Crystal	Functional	Remark	Result
CH₃CNC(ads) on Ru(0001)	rev-vdW-DF2	this method missed its lab check	formation energy relative to CH₄(g), NH₃(g) and H₂(g) 3.35 eV
SiF₃(ads) on Ir(111)	RPBE//rev-vdW-DF2	the same calculation in rev-vdW-DF2 missed its lab check	formation energy relative to HF(g), SiH₄(g) and H₂(g) -4.23 eV